| Crystal | Symmetry | Case | Functional | Remark | Result |
|---|---|---|---|---|---|
| Ag6Si2O7 | P2/c | - | r2SCAN | - | formation energy -1.3 eV atom⁻¹ |
| YGa2 | I41/amd | - | PET-OMat-S (machine-learned potential) | - | Voigt–Reuss–Hill shear modulus 46.54 GPa; VRH-averaged elastic modulus E 114.7 GPa; elastic stiffness constant C11 110.3 GPa; elastic stiffness constant C12 51.91 GPa; elastic stiffness constant C13 39.46 GPa; elastic stiffness constant C33 165.8 GPa |
| Pb3Au2Zn2P4 | P-3m1 | - | PBEsol | - | electronic DOS in a window of about ±0.4 eV centered on the Fermi energy 0.198 states/eV per atom |
| In3Ga2P2Sb3 | C2 | - | PBEsol | doubtful: the gap is so narrow that the bands may be crossed or inverted | computed energy gap 0.1 eV |
| beta-Cr2N | P-31m | -2.4% uniaxial strain along [0001] | optB86b-vdW | - | electronic DOS in a window of about ±0.2 eV centered on the Fermi energy 1.019 states/eV per atom |
| BaAl2Ga2O7 | P63/m | at 4.5 GPa | HSE06 | - | computed smallest direct gap 6.027 eV; harmonic mean of the directional hole effective masses 2.123 m₀; Voigt–Reuss–Hill shear modulus 82.97 GPa; VRH-averaged elastic modulus E 215.4 GPa; elastic stiffness constant C11 286.5 GPa; elastic stiffness constant C12 142.6 GPa |
| Cu8SiGe3S12 | P1 | - | PBEsol | - | computed smallest direct gap 0.584 eV |
| Sb2S2Se | Immm | - | mBJ | doubtful | onset energy of strong light absorption (abs. coeff. 10/μm) 0.797 eV |